Computed values

With DFT-PBEsol, we obtain for substitutional rhenium on the silicon site (Re_Si) in zinc-blende GeSi (ordered model, q = -1) a radial distance R of the 4 nearest Ge atoms from Re of 2.39 Å and a force constant k of the Re–Ge stretch (4 nearest Ge atoms) of 12.2 eV/Å².